Calculated properties

[r²SCAN+rVV10] lanthanum and tantalum co-doped HfO₂, antipolar orthorhombic phase (Pbca), at 6.25% and 6.25% of cation sites, respectively, film constrained in plane to the (001) net of the polar phase, biaxially strained by -2%, own lowest-energy orientation, alloy modeled by one Hf₂₈La₂Ta₂O₆₄ SQS: ECN of La = 6.9, mean La bond length = 2.370 Å, ECN of Hf = 6.8, mean Hf bond length = 2.136 Å, ECN of Ta = 6.7, mean Ta bond length = 2.052 Å
[r²SCAN+rVV10] HfO₂ (monoclinic, P21/c) with La on 12.5% of the cation sites, charge-balancing vacancies on 3.12% of the O sites and the dopants occupying adjacent cation planes in turn, normal to the polar phase's a axis, supercell of Hf₂₈La₄O₆₂, σij = 0 for all components: ECN of La = 6.3, mean La bond length = 2.405 Å, ECN of Hf = 6.4, mean Hf bond length = 2.119 Å, ECN of O = 3.2, mean O bond length = 2.133 Å
[r²SCAN+rVV10] polar orthorhombic (Pca21) HfO2 with La on 12.5% of the cation sites, Si on 6.25% of the cation sites and compensating vacancies on 3.12% of the O sites, stress-free, one quasi-random Hf26La4Si2O62 cell: ECN of La = 6.8, mean La bond length = 2.413 Å, ECN of Hf = 6.3, mean Hf bond length = 2.118 Å, ECN of Si = 4.4, mean Si bond length = 1.703 Å
[r²SCAN+rVV10] polar orthorhombic (Pca21) HfO₂ with La on 6.25% of the cation sites and compensating vacancies on 1.56% of the O sites, film constrained in plane to the (111) net of the polar phase, biaxially strained by 0%, own lowest-energy orientation, alloy modeled by one Hf₃₀La₂O₆₃ SQS: ECN of La = 6.5, mean La bond length = 2.389 Å, ECN of Hf = 6.6, mean Hf bond length = 2.130 Å, ECN of O = 3.3, mean O bond length = 2.135 Å